Computed values

Q: What does transition-state theory on HSE06-D3(BJ)//r²SCAN+rVV10 (no better than guessing on published processes) give for the initial uptake of bis(ethylcyclopentadienyl)ruthenium after the inhibitor trimethoxy(propyl)silane (100 Pa; a full layer wherever it stays) on amorphous WO3 with 4.1 OH per nm² (a model of tungsten's native oxide) versus methylated amorphous SiO2 (a model of SiOCH), with 2.8 Si-CH3 and 1.4 OH per nm² (precursor gas at 10 Pa) (remark: r2SCAN+rVV10 missed its lab check on sticking probabilities; first steps on ideal surfaces, not a film's selectivity; one patch of a glass that a learned potential made; the limits are for a further step that takes 1 s or no time; the slab may have a lower form; this approach missed its lab check on selectivity; uptake on SiOCH may be too high; uptake on oxidised W is rough)?
A: The lower limit of log10 of the uptake rate on oxidised W over that on SiOCH at 150 °C is -14.6 and the log10(rox-W/r_SiOCH) upper bound (150 °C) is -11.3.